We ran r²SCAN on a Ga atom (bonded to 4 O; 3.30 Å from the defect) at an O vacancy (charge +2; the missing O was bonded to 1 In and 1 Ga; nearest metals In at 2.4 Å, Ga at 2.5 Å, In at 3.0 Å, Ga at 3.3 Å and Zn at 3.3 Å) in InGaZnO₄ in a low-density amorphous state at 4.75 g/cm³ (remark: not checked against measurements; a learned potential made the glass; includes a lasting rearrangement of the glass; without the cell's charged background, about 0.2 eV higher per unit of positive charge; with the core hole its sign may differ) and found that its ΔEB(Ga 1s, initial state) with respect to the pristine-film Ga average is 0.33 eV and its defect-induced initial-state shift in the Ga 1s binding energy of the same atom is -0.34 eV.